[DD-RSH-CAM] magnesium monoxide, carbon substitutional on oxygen: d_min(C–O), q = +6 = 1.26 Å, off-center distance of the C dopant, charge state +6 = 2.08 Å, d_min(C–O), q = +4 = 1.43 Å, off-center distance of the C dopant, charge state +4 = 1.78 Å, d_min(C–Mg), q = +1 = 2.27 Å, off-center distance of the C dopant, charge state +1 = 0.00 Å
[DFT-HSE06] cubic strontium titanium trioxide in Pm-3m, no. 221, carbon substitutional on oxygen: d_min(C–O), q = +4 = 1.28 Å, off-center distance of the C dopant, charge state +4 = 1.07 Å, d_min(C–Ti), q = -2 = 1.86 Å, off-center distance of the C dopant, charge state -2 = 0.15 Å